Simulation summary

formula; system; method; only stable charge state [e]
gallium antimonide (GaSb); Al at the Ga position (AlGa); DFT-HSE06; 0.00